DFT results

Calculations on ordered In<sub>1.5</sub>Ga<sub>0.5</sub>O<sub>3</sub> in R-3 with HSEsol yield a net moment of 0.00 μB/atom.
Calculations on Mn<sub>4</sub>NiBi<sub>4</sub> in P-1 with DFT-r2SCAN (remark: the magnetic order is undecided) yield a net moment of 0.00 μB/atom.
With DFT-r2SCAN, we obtain for ordered GeSe<sub>0.5</sub>S<sub>0.5</sub> in Pmc2<sub>1</sub> a net moment of 0.00 μB/atom.
Calculations on TiTa2Fe2CoAs3 in Imm2 with DFT-r2SCAN yield a net moment of 0.00 μB/atom.